DFT results

Q: What does GGA-PBE give for GaIn2Te3 [Immm]?
A: The density of states within about 0.2 eV of the Fermi energy is 0.441 states/eV per atom.

Q: What does LDA give for diamond cubic tin (under biaxial strain of +1.5% in the (001) plane, other dimensions fixed)?
A: The density of states within about 0.2 eV of the Fermi energy is 0.070 states/eV per atom, the energy difference ΔE with respect to the unstrained lattice is 4.861 meV per atom and the average in-plane normal stress (+ tensile, − compressive) is 1.406 GPa.